{"formula": "monoclinic zirconia", "sg": "#14", "case": "lead replacing zirconium (PbZr), charge -1, spin 1/2, about C1 symmetry, nucleus: Zr with 7 O at 2.00 to 2.28 Å, 3.95 Å from the atom with the most spin", "xc": "PBEsol on HSE06 geometries", "remark": "this charge is never the stable one", "quadrupole coupling eQVzz/h of ⁹¹Zr [MHz]": -27.4, "net spin on the atom (in its Voronoi cell) [electrons]": 0.011}
{"formula": "HfZrO4 (HZO)", "sg": "#7", "case": "yttrium replacing hafnium (YHf), polar orthorhombic phase, Hf and Zr in alternate (001) planes, charge +1, spin 1, about C1 symmetry, nucleus: Zr with 7 O at 2.06 to 2.24 Å, 4.21 Å from the atom with the most spin", "xc": "DD-PBE0 on HSE06 geometries", "remark": "a lower, rearranged state exists; the defect's images may have set the spin's place", "quadrupole coupling eQVzz/h of ⁹¹Zr [MHz]": 31.0, "net spin on the atom (in its Voronoi cell) [electrons]": -0.021}